Task: estimate the SOGGA result for W substituting for Cu in Ti-Cu-Al compound TiCu2Al in Fm-3m (substitution level 1/16).
Answer: energy of substitution 1.21 eV